r2SCAN, averaged at 300 K run on TlPb2Nb3O10 (P3m1, #156) finished: average hole effective mass = 41.03 m_0
r2SCAN, averaged at 300 K run on Tl2HfCl6 (Fm-3m) finished: average hole effective mass = 1.906 m_0